DFT results

[r²SCAN] ZrGe2O6 (space group P-31m, no. 162): maximum phonon frequency = 785 cm-1, highest longitudinal-optic mode frequency at the Brillouin zone centre = 776 cm-1, phonon band centre = 415 cm-1, Debye temperature from the mean lattice vibrational frequency = 797 K, width of the largest phonon bandgap = 0 cm-1, ZPE = 77.3 meV/atom
[HSE06 + SOC] Sr2InGaO5 (space group Cmc21), electrons: thermopower at 900 K for a doping level of 1e+18 cm⁻³ = -495 μV K⁻¹, thermopower at 900 K for a doping level of 1e+19 cm⁻³ = -299 μV K⁻¹, thermopower at 900 K for a doping level of 1e+20 cm⁻³ = -127 μV K⁻¹